First-principles data

| formula | space group | system | method | median free path (heat carriers) [nm] | median speed (heat carriers) [km/s] | median lifetime (heat carriers) [ps] |
|---|---|---|---|---|---|---|
| rutile-type cobalt(II) fluoride | - | at 300 K | r²SCAN+U | 16 | 2.9 | 4.9 |
| BaBi$_{2}$Al$_{4}$O$_{12}$ | I4/m, tetragonal | at 600 K | DFT-r2SCAN | 25 | 2.9 | 8.9 |
| Zn$_{2}$Al$_{3}$CrO$_{8}$ | R-3m, rhombohedral | at 600 K | r²SCAN+U | 48 | 4.4 | 9.4 |
| Sr$_{3}$MnN$_{3}$ | Cmcm, orthorhombic | at 600 K | DFT-r2SCAN | 14 | 2.5 | 4.3 |
| CdAl$_{4}$As$_{4}$S | R3m, rhombohedral | at 300 K | DFT-r2SCAN | 92 | 2.5 | 36 |
| YPtSb | F-43m | at 300 K | DFT-r2SCAN | 33 | 2.1 | 14 |
| Cs$_{2}$SnSe$_{3}$ | C2/m, monoclinic | at 300 K | r²SCAN+rVV10 | 3.4 | 1.3 | 2.5 |
| SrFeRuO$_{6}$ | P312, trigonal | at 600 K | r²SCAN+U | 10 | 2.8 | 3.8 |